First-principles data

With HSE06, we obtain for the (010) Ag₃Cu₄ surface (Cm, No. 8) (d_slab = 4.1 Å) a vacuum work function of 4.14 eV.
With LDA, we obtain for the (010) MoNiB₂ surface (P2₁/m, No. 11) (d_slab = 12.1 Å) a vacuum work function of 5.27 eV.
Calculations on AgCd₂GaTe₄ (Pm, No. 6) with PBEsol yield a lattice constant a of 7.359 Å, a b-axis lattice constant of 4.471 Å, a c-axis lattice parameter of 7.813 Å, a density of 5.896 g cm⁻³, an average nearest-neighbor distance ⟨d_NN⟩ of 2.682 Å and a β (conventional cell) of 90.18 degrees.
With r²SCAN, we obtain for a neutral Pt vacancy defect (Vac_{Pt}) in Mo₆PtAl (P4̄m2, No. 115) (simulation box of 32 atoms) an average outward relaxation of the first-neighbor shell around the defect of -0.070 Å and a largest displacement of a host atom of 0.084 Å.
With r²SCAN, we obtain for a Ca-on-La substitution (Ca_{La}) (site 2 of 2) in La₅GaTe₈ (I4̄, No. 82) (1 out of 10) a substitution energy of 1.35 eV.
Calculations on Bi₂Se₂Te (Cm, No. 8) with HSE06+D3 yield a lattice constant a of 7.294 Å, a b-axis lattice constant of 4.210 Å, a c-axis lattice parameter of 10.30 Å, a density of 7.603 g cm⁻³, an average nearest-neighbor distance ⟨d_NN⟩ of 2.960 Å and a mean nearest-neighbour (NN) distance of selenium for a coordination number of 3 of 2.962 Å. In experiments on Bi2Se2Te (tetradymite structure, R-3m), the density is 7.94 g/cm³ (from X-ray cell).
With HSE06, we obtain for Pd₈AgTe₂ (C2/m, No. 12) a calculated E_gap of 0.00 eV.
Calculations on Hg₂Zn₂STe₃ (Cm, No. 8) with r²SCAN (remark: doubtful: the gap is so narrow that the bands may be inverted) yield a hole effective mass (harmonic mean over directions) of 0.095 mₑ.
Calculations on CsHgBrI₂ (P2₁/m, No. 11) with LDA (remark: doubtful) yield a hole effective mass (harmonic mean over directions) of 1.862 mₑ.
Calculations on neutral H at an interstitial site (Hᵢ) in Zr₅Ag (P4/mmm, No. 123) (24-atom host supercell, Ag-rich regime) with r2SCAN+rVV10 yield a defect formation energy of -0.82 eV.
Calculations on the (001) surface of Cs2IrOCl5 (Cmcm) (4.3 Å film) with HSE06 yield a net magnetization of 0.22 μB/atom.
With HSE06, we obtain for the (010) Mg₃HfTi₂N₆ surface (C2/m, No. 12) (d_slab = 9.2 Å) a valence band maximum below the vacuum level of 4.99 eV.
Calculations on the (100) Zr₂TaSi₂ surface (P4/mbm, No. 127) (d_slab = 13.7 Å) with r²SCAN yield an average nearest-neighbor distance ⟨d_NN⟩ of 2.592 Å, a slab thickness between the outermost nuclei of 12.44 Å and a smallest interatomic separation of 2.437 Å.
Calculations on the (110) surface of Pt4AuCu (P4/mmm) (9.8 Å film) with vdW-DF3-opt2 yield a vacuum work function of 5.78 eV.
Calculations on a Br-on-S substitution (Br_{S}) (site 1 of 8) in Hf₂ZrNbS₈ (P3m1, No. 156) (1 out of 32) with HSE06+D3(BJ) yield a D(E) averaged from about 0.4 eV below to about 0.4 eV above E_F of 0.251 states/eV per atom.
Calculations on a neutral Pd vacancy in TiPdNiSn (F-43m) (32-atom cell) with MS-PBEl yield a D(E) averaged from about 0.4 eV below to about 0.4 eV above E_F of 0.608 states/eV per atom.
Calculations on Mg₂GeSe₄ (I4̄2m, No. 121) with PET-OMat-S (machine-learned potential) yield a stiffness matrix element C44 of 18.42 GPa, a Poisson's ratio (Voigt–Reuss–Hill average) of 0.310, an aggregate compressional wave velocity V_P of 3.374 km/s, a transverse elastic wave velocity in the polycrystal of 1.771 km/s and a Debye temperature Θ_D from the average sound velocity of 193.3 K.
With PBEsol, we obtain for the (010) Ag₂NiGaF₈ surface (Cmmm, No. 65) (d_slab = 11.1 Å) (remark: doubtful) a vacuum work function of 7.07 eV.
With PET-OMAD-S (machine-learned potential), we obtain for Ta₂W₃ (P4/mmm, No. 123) a bulk modulus B of 244 GPa.
With LDA, we obtain for a neutral In vacancy defect (Vac_{In}) (site 2 of 2) in Mg₅AgIn₄ (P4/mmm, No. 123) (simulation box of 40 atoms) a D(E) averaged from about 0.4 eV below to about 0.4 eV above E_F of 0.362 states/eV per atom.
Calculations on a freestanding sheet of Hf₂VS₄Te₂ (C2/m, No. 12) (layer count 1) with r2SCAN+D3(BJ) yield a vacuum work function of 5.70 eV.
With LDA, we obtain for the (101̄0) MnGe surface (P6/mmm, No. 191) (d_slab = 15.9 Å) a vacuum work function of 4.14 eV.
With HSE06, we obtain for a N-on-O substitution (N_{O}) (site 2 of 3) in Ag₆Mo₂O₇F₃Cl (P3m1, No. 156) (1 out of 14) (remark: doubtful: it includes the strain energy of another functional's geometry) a substitution energy of 4.93 eV.
With r²SCAN, we obtain for a B-on-N substitution (B_{N}) (site 4 of 4) in Nb₅WC₂N₄ (P3m1, No. 156) (1 out of 16) a lattice constant a of 2.970 Å, a c-axis lattice parameter of 17.23 Å, a mean dopant–neighbour distance over the 6 closest atoms of 2.251 Å and a relative change in volume per atom of 0.653 %.